[PET-MAD-S 1.6 (machine-learned potential)] WGeSi (Cmcm) (remark: without LO-TO splitting): top optical phonon = 373 cm⁻¹
[PBE] AlScO3 (R3c) (remark: without LO-TO splitting): top optical phonon = 678 cm⁻¹
[PBEsol] Nb2WCN2 (Amm2) (remark: without LO-TO splitting): top optical phonon = 636 cm⁻¹
[PBE] InBNP (R3m) (remark: without LO-TO splitting): top optical phonon = 931 cm⁻¹
[PET-MAD-S 1.6+D3(BJ) (machine-learned potential)] Mo2SSe2Te (P2_1/m) (remark: without LO-TO splitting): top optical phonon = 388 cm⁻¹
[PBEsol] InSc3YN5 (Imm2) (remark: without LO-TO splitting): top optical phonon = 608 cm⁻¹
[PBEsol] Mg3H2Cl4 (I4/mmm) (remark: without LO-TO splitting): top optical phonon = 1673 cm⁻¹
[PET-MAD-S 1.6+D3(BJ) (machine-learned potential)] Mo2Se3Te (Pmc21) (remark: without LO-TO splitting): top optical phonon = 336 cm⁻¹
[MACE-MPA-0 (machine-learned potential)] Mo4Nb3 (C2/m) (remark: without LO-TO splitting): top optical phonon = 242 cm⁻¹
[LDA] Cd4ZnS3Se2 (Imm2) (remark: without LO-TO splitting): top optical phonon = 320 cm⁻¹
[MACE-MPA-0 (machine-learned potential)] NbTaLi2O6 (R-3) (remark: without LO-TO splitting): top optical phonon = 883 cm⁻¹
[EAM (force field)] NiPtCo (Imm2) (remark: without LO-TO splitting): top optical phonon = 259 cm⁻¹